Crystal  Space group  System  Theory  Remark  Result
Sc4ZnMgO8  F-43m, cubic  +2.4% uniaxial strain along [001]  WC  -  mean electron mass 0.56 electron masses
W2SSe3  P3m1, trigonal  -1.5% uniaxial strain along [1-100], other dimensions held  vdW-DF-C09  -  hole mass (harmonic mean over directions) 0.814 m_e; energy relative to the unstrained cell 2.933 meV/atom; uniaxial stress, positive in tension -3.272 GPa
Al2NiRu  I4/mmm, tetragonal  -  PET-OMat-S (machine-learned potential)  -  energy relative to the Cmmm order 26.72 meV/atom
WNbS2Se2  -  2D sheet, +1% uniaxial strain along a shortest lattice vector, other dimensions held  GGA-PBE  doubtful  work function 5.37 eV